Calculations on a (100)-oriented surface of intermetallic Hf2Ga2Al (space group Fdd2) (4.7 Å thick film) with HSE03 yield a work function Φ of 4.10 eV.

Calculations on intermetallic MgAgCu (space group P4/nmm) with DFT (PBEsol) yield a B_0 of 88 GPa.

With DFT (PBEsol), we obtain for a (110)-oriented surface of intermetallic Y5Zn (space group P4/mmm) (10.0 Å thick film) a work function Φ of 2.96 eV.

With WC, we obtain for a Si atom occupying a N lattice site (6-fold site) in yttrium zinc nitride YZn3N3 (space group P63/mmc) (16.7% Si doping) a calculated HOMO-LUMO gap of 0.000 eV.

With HSE06 hybrid DFT, we obtain for a (100)-oriented surface of strontium zirconium titanium oxide Sr2ZrTiO6 (space group I4/m) (5.6 Å thick film) an electron affinity of 1.36 eV.

With vdW-DF-cx, we obtain for the (100) surface of Ir4Ni (space group I4/m) (8.9 Å film) (remark: doubtful: it includes the strain energy of another functional's geometry) a surface energy σ of 3.73 J m⁻².

With vdW-DF-C09, we obtain for a (110)-oriented surface of intermetallic Pd4Au4Bi (space group I4/mmm) (12.3 Å thick film) (remark: doubtful: it includes the strain energy of another functional's geometry) a surface energy σ of 1.68 J m⁻².

With B3PW91, we obtain for a Tl atom occupying a Hg lattice site (2-fold site) in Hg3PI3 (space group Pm) (substituted fraction x = 1/12) (remark: doubtful) a calculated largest energy gap near the Fermi level of 1.061 eV.